Computed values

Q: What does an optimally tuned hybrid (PBE-based) give for cadmium pyrovanadate (C2/m, no. 12)?
A: The tuned percentage of short-range HF exchange is 20.3 % and the second central moment of the Wannier function used in the tuning procedure is 1.16 Å².

Q: What does derived from the study of a defect (r2SCAN, against HSE06's band edges), and from the study of self-trapping (r2SCAN, with the carrier's self-interaction removed) give for a H interstitial defect in β-magnesium molybdate (C2/m, no. 12)?
A: The energy cost of replacing a hole with a proton is -1.41 eV.